Calculations on Pb8S5SeTe2 in P2/m (+4.5% uniaxial strain along [001]) with r²SCAN yield an atomic volume of 29 Å³ per atom.